DFT results

* neutral loss of IrH2F from rearranged gaseous IrH2F2⁺ yielding F⁺: ωB97M-V//ωB97X-D3(BJ) (remark: not checked against measurements) dissociation energy at 0 K 12.14 eV
* gas-phase dissociation BCl2(NEtMe)⁺ → BCl2⁺ + NEtMe: ωB97M-V//ωB97X-D3(BJ) (remark: not checked against measurements) dissociation energy at 0 K 3.62 eV
* gas-phase dissociation Hf(OMe)3(SMe)⁺ → Hf(OMe)2(SMe) + OCH3⁺ (rearranged): ωB97M-V//ωB97X-D3(BJ) (remark: not checked against measurements) dissociation energy at 0 K 4.36 eV
* gas-phase dissociation InEt2(hmds)⁺ → InEt(hmds)⁺ + C2H5, hmds: bis(trimethylsilyl)amido: ωB97M-V//ωB97X-D3(BJ) (remark: not checked against measurements) dissociation energy at 0 K 0.70 eV
* gas-phase fragmentation reaction [RhF(CO)2]⁺ → [CO]⁺ + RhF(CO): ωB97M-V//ωB97X-D3(BJ) (remark: not checked against measurements; a ground state's spin is unsure) dissociation energy at 0 K 6.60 eV
* gas-phase dissociation n-C4F9⁺ → n-C3F7 + CF2⁺, parent molecule: nonafluorobutyl radical: ωB97M-V//ωB97X-D3(BJ) (remark: not checked against measurements) dissociation energy at 0 K 4.70 eV
* gas-phase dissociation Si(OH)(OEt)⁺ → Si(OEt)⁺ + OH: ωB97M-V//ωB97X-D3(BJ) (remark: not checked against measurements) dissociation energy at 0 K 2.59 eV
* the gas-phase dissociation Si2H5(NiPr2)⁻ → SiH3SiH2N(CH(CH3)2)CHCH3 + CH3⁻, parent molecule: (diisopropylamino)disilane: ωB97M-V//ωB97X-D3(BJ) (remark: not checked against measurements; the ion is at best metastable) dissociation energy at 0 K 2.69 eV
* gas-phase dissociation GeH(NMe2)2⁻ → Ge(NMe2)2⁻ + H: ωB97M-V//ωB97X-D3(BJ) (remark: not checked against measurements) dissociation energy at 0 K 2.93 eV
* gas-phase dissociation SnF4(py)⁺ (in loosely held pieces) → SnF3(py) + F⁺, py: pyridine: ωB97M-V//ωB97X-D3(BJ) (remark: not checked against measurements) dissociation energy at 0 K 12.03 eV
* the gas-phase dissociation Ru(C4H6)⁺ → Ru⁺ + 1,3-C4H6, ligand: butadiene: ωB97M-V//ωB97X-D3(BJ) (remark: not checked against measurements; unsure, as CCSD(T) disagrees; an atom's spin-orbit lowering may be too small) dissociation energy at 0 K 2.88 eV
* dissociation of gas-phase CdCl⁺ into Cd⁺ and Cl: ωB97M-V//ωB97X-D3(BJ) (remark: not checked against measurements) dissociation energy at 0 K 2.26 eV
* anion dissociation (Ge(O)H⁻ → GeO + H⁻, gas phase): ωB97M-V//ωB97X-D3(BJ) (remark: not checked against measurements) dissociation energy at 0 K 2.04 eV
* the gas-phase dissociation SiHFBr2⁻ → SiHBr2⁻ + F: ωB97M-V//ωB97X-D3(BJ) (remark: not checked against measurements) dissociation energy at 0 K 4.54 eV
* fragmentation of gaseous CHBr2⁺ to CBr2⁺ and a neutral H atom: ωB97M-V//ωB97X-D3(BJ) (remark: not checked against measurements) dissociation energy at 0 K 4.48 eV
* anion dissociation (RuF2(CO)2⁻ → RuF(CO)2 + F⁻, gas phase): ωB97M-V//ωB97X-D3(BJ) (remark: not checked against measurements) dissociation energy at 0 K 3.22 eV
* the gas-phase dissociation CH2(SiMe3)2⁺ → (CH3)3SiCHSi(CH3)3 + H⁺, parent molecule: bis(trimethylsilyl)methane: ωB97M-V//ωB97X-D3(BJ) (remark: not checked against measurements) dissociation energy at 0 K 8.92 eV
* gas-phase dissociation CoCp(CNMe)⁺ → Co(CNMe)⁺ + Cp, CNMe: methyl isocyanide: ωB97M-V//ωB97X-D3(BJ) (remark: not checked against measurements) dissociation energy at 0 K 3.26 eV
* gas-phase dissociation In(SiMe3)Cl2⁺ → InCl2 + SiMe3⁺: ωB97M-V//ωB97X-D3(BJ) (remark: not checked against measurements) dissociation energy at 0 K 0.29 eV
* the gas-phase dissociation Ti(NH2)2(NMe2)⁻ → Ti(NH2)2⁻ + NMe2: ωB97M-V//ωB97X-D3(BJ) (remark: not checked against measurements; a ground state's spin is unsure; spin-contaminated; the ion is at best metastable) dissociation energy at 0 K 3.04 eV
* the gas-phase dissociation Mo(C2H4)⁻ → Mo⁻ + C2H4: ωB97M-V//ωB97X-D3(BJ) (remark: not checked against measurements; a ground state's spin is unsure; spin-contaminated) dissociation energy at 0 K 0.65 eV
* gas-phase dissociation AcOEt⁺ → OAc⁺ (rearranged) + C2H5, parent molecule: ethyl acetate: ωB97M-V//ωB97X-D3(BJ) (remark: not checked against measurements) dissociation energy at 0 K 1.55 eV
* gas-phase dissociation AlMe3(OMe2)⁻ (in loosely held pieces) → AlMe3⁻ + Me2O: ωB97M-V//ωB97X-D3(BJ) (remark: not checked against measurements) dissociation energy at 0 K 1.61 eV
* the gas-phase dissociation MnMe(CO)3⁻ → Mn(CO)3 + CH3⁻: ωB97M-V//ωB97X-D3(BJ) (remark: not checked against measurements; the double hybrid and the other functionals disagree) dissociation energy at 0 K 3.59 eV
* gas-phase fragmentation of GeCl3Br⁺ to Br⁺ and neutral GeCl3: ωB97M-V//ωB97X-D3(BJ) (remark: not checked against measurements) dissociation energy at 0 K 3.99 eV
* gas-phase dissociation guan⁺ (rearranged) → CH3CHNC(N(CH3)2)NCH(CH3)2 + CH3⁺, parent molecule: the neutral radical of the N,N'-diisopropyl-2-dimethylamidoguanidinato ligand: ωB97M-V//ωB97X-D3(BJ) (remark: not checked against measurements) dissociation energy at 0 K 5.21 eV
* fragmentation of gaseous SiH2FCl⁺ to SiH2Cl⁺ and a neutral F atom: ωB97M-V//ωB97X-D3(BJ) (remark: not checked against measurements) dissociation energy at 0 K 2.81 eV
* gas-phase dissociation ZnCl(OiPr)⁺ → Zn(OiPr) + Cl⁺: ωB97M-V//ωB97X-D3(BJ) (remark: not checked against measurements; the ion is at best metastable) dissociation energy at 0 K 8.13 eV
* the gas-phase dissociation MoCl(PMe3)⁺ → Mo(PMe3)⁺ + Cl: ωB97M-V//ωB97X-D3(BJ) (remark: not checked against measurements) dissociation energy at 0 K 3.50 eV
* anion dissociation (SeO2(OH)⁻ → SeO(OH) + O⁻, gas phase): ωB97M-V//ωB97X-D3(BJ) (remark: not checked against measurements) dissociation energy at 0 K 4.89 eV
* the gas-phase dissociation SiCl2(NCO)⁻ → SiCl2 + NCO⁻: ωB97M-V//ωB97X-D3(BJ) (remark: not checked against measurements) dissociation energy at 0 K 2.50 eV
* gas-phase dissociation SiHEt2⁻ → SiHEt⁻ + C2H5: ωB97M-V//ωB97X-D3(BJ) (remark: not checked against measurements) dissociation energy at 0 K 2.88 eV